1. zinc-blende indium monophosphide (F-43m, cubic), Cd_In–Si_In center, charge 0, atom: Si with 4 P at 2.26 to 2.30 Å, part of the defect: DFT (r2SCAN) ground-state Bader charge of Si 1.84 e
2. 4H-carborundum, B_C–S_C center, 4H, q = -1, C site with 4 Si at 1.88–1.90 Å and C site with 4 Si at 1.89 Å: DFT (r2SCAN) atoms-in-molecules (AIM) charge of one silicon atom 1.3 Å from the defect's center 2.51 e, atoms-in-molecules (AIM) charge of one silicon atom 2.2 Å from the defect's center 2.71 e, average net Bader charge of 2 silicon atoms at a distance of 2.5 Å from the defect centre 2.56 e, atoms-in-molecules (AIM) charge of one silicon atom 3.2 Å from the defect's center 2.72 e, atoms-in-molecules (AIM) charge of one silicon atom 3.3 Å from the defect's center 2.58 e, atoms-in-molecules (AIM) charge of one carbon atom 3.4 Å from the defect's center -2.79 e